Within r2SCAN+D3(BJ)-ATM, Ca₂AlBiO₆ (P2₁/c, monoclinic) is found to have an E_f of -2.6 eV atom⁻¹.
a (112̄0)-oriented In₃Al₂P₃Sb₂ surface (R3m, rhombohedral) (4.2 Å film) was studied in HSEsol, where its valence band maximum below the vacuum level equals 5.8 eV.
A neutral La vacancy in MgLaSn (P31m) (27-atom cell) was studied in r2SCAN, where its electronic density of states near the Fermi level (within about 0.4 eV) equals 0.635 states/eV per atom.
A substitutional silicon impurity at the germanium site (Si_{Ge}) in Y₃NiAl₃Ge₂ (P31m, trigonal) (1 in 6) was studied in HISS+SOC, where its electronic density of states near the Fermi level (within about 0.4 eV) equals 0.356 states/eV per atom.
Within HSE06, a (110)-oriented Ag₃Cu₇ surface (Pmmm, orthorhombic) (8.1 Å film) (remark: doubtful) is found to have an electronic density of states near the Fermi level (within about 0.2 eV) of 0.242 states/eV per atom.
Within PBEsol, a neutral H interstitial in Ba3As2P (P-62m) (36-atom cell, from the pure elements) is found to have a formation energy of 0.4 eV.
A substitutional cadmium impurity at the zinc site (Cd_{Zn}) in LiNbO3-type zinc metagermanate (1 in 8) was studied in vdW-DF2, where its substitution energy E_sub equals 1.2 eV.
Within PBEsol, a slab cut parallel to the (112̄0) plane of Co₃Cu (about 7 Å thick ({110} on the underlying cubic axes), with Ag for the outermost Cu) is found to have an electronic density of states near the Fermi level (within about 0.2 eV) of 1.022 states/eV per atom, a spin polarization ratio near the Fermi energy of -67.46 % and a maximum local spin moment of 1.852 μ_B.
Within PET-OMAD-S (machine-learned potential), Ti₄Nb₂CN₅ (C2/m, monoclinic) is found to have an atomic volume of 10 Å³/atom.
Within PBEsol, the (110) surface of RhPdZnAl (P4mm) (4.3 Å film) is found to have a computed band gap of 0.0 eV.
Within r2SCAN, a substitutional aluminum impurity at the gallium site (Al_{Ga}) (site 3 of 3) in a sheet of InGa₃Se₄ (1 in 12) is found to have a substitution energy E_sub of -0.4 eV.
Within r2SCAN+rVV10, the neutral sodium vacancy (V_{Na}) (site 1 of 2) in Na₂MnSnSe₄ (P4̄, tetragonal) (32-atom cell, from the pure elements) (remark: doubtful: it includes the strain energy of another functional's geometry) is found to have a formation energy of 2.9 eV.
Within r2SCAN+D3(BJ)-ATM, a (101̄1)-oriented CaMg₆Zn₆ surface (P6/mmm, hexagonal) (8.4 Å film) is found to have a work function of 3.9 eV.
Within PET-OMat-S (machine-learned potential), TaIr5 (Cmmm) is found to have an atomic volume of 15 Å³/atom.
Within HSE06, a substitutional arsenic impurity at the selenium site (As_{Se}) (next to 3 Cu and 1 Hf) in Cu₂HfSe₂Te (P1̄, triclinic) (1 in 8) is found to have a computed maximum gap around the Fermi energy of 0.585 eV and a computed electronic gap between occupied and empty levels of 0.000 eV.
BaPd₂SnSb (P2₁/m, monoclinic) was studied in r2SCAN (remark: doubtful), where its electronic density of states near the Fermi level (within about 0.2 eV) equals 0.444 states/eV per atom.
WMo₂S₅Te (Cm, monoclinic) was studied in HSE12s, where its electron effective mass equals 0.60 m_0.
A substitutional cadmium impurity at the indium site (Cd_{In}) (site 2 of 3) in In₅Ga₂Sb₇ (F222, orthorhombic) (10% Cd) was studied in LDA (remark: doubtful: the cells may differ in a second way, such as a distortion that only some of them made, so their differences needn't come from the stated change), where its electronic density of states near the Fermi level (within about 0.4 eV) equals 0.438 states/eV per atom.
Within LDA, a substitutional selenium impurity at the oxygen site (Se_{O}) (next to 2 Al and 1 Ti) in beta-aluminium titanate (1 in 30) (remark: doubtful: it includes the strain energy of another functional's geometry) is found to have a substitution energy E_sub of 6.6 eV.
Within r2SCAN, the (110) surface of CoCu2Al2 (I4mm) (8.4 Å film) is found to have a surface energy σ of 1.4 J/m^2.
A neutral O vacancy in LuFe4Cu3O12 (Im-3) (40-atom cell, from the pure elements) was studied in PBEsol (remark: doubtful), where its formation energy equals 2.6 eV.
Pb₇SnS₈ (I4/mmm, tetragonal) was studied in r2SCAN, where its computed maximum gap around the Fermi energy equals 0.212 eV and its computed electronic gap between occupied and empty levels equals 0.212 eV.
A neutral scandium-on-palladium antisite (Sc_{Pd}) in Sc₄RhPt₂Pd (R3̄m, rhombohedral) (32-atom cell) was studied in r2SCAN, where its average outward breathing displacement of the defect's nearest neighbours equals 0.110 Å and its maximum change in position of a host atom equals 0.110 Å.
Within r2SCAN, the (001) surface of RhPt2Pd8 (C2/m) (5.9 Å film) is found to have a surface energy σ of 2.0 J/m^2.